Calculations on Cr on Ti's site in anatase TiO2 (space group I41/amd) (charge +2, spin 1, about Cs symmetry, nucleus: Ti with 6 O at 1.86 to 2.02 Å, 3.0 Å from the atom with the most spin, mean of 2 alike) with HSE (remark: not checked against measurements; a lower, rearranged state exists; the ground state is unsure) yield a quadrupole coupling eQVzz/h of ⁴⁷Ti of 12.1 MHz and a field-gradient asymmetry η of 0.12.